Calculated properties

AsB (No. 216), extrinsic Frank partial, Burgers vector 1/3⟨111⟩, line along ⟨110⟩, fault plane (111), lowest core structure found, dipole array with cores 17 Å apart by r²SCAN (remark: not checked against measurements) => minimum Voronoi atomic volume deviation from the bulk value in the B dislocation core -23.4 %, most positive relative deviation of an atom's Voronoi cell volume from its bulk value at the B core 19.1 %
AsGa (No. 216), 90-degree Shockley partial, Burgers vector 1/6⟨112⟩, line along ⟨110⟩, glide plane (111), core structure: glide set, with the single-period reconstruction, dipole array with cores 20 Å apart by r²SCAN (remark: not checked against measurements) => minimum Voronoi atomic volume deviation from the bulk value in the As dislocation core -5.7 %, most positive relative deviation of an atom's Voronoi cell volume from its bulk value at the As core 6.2 %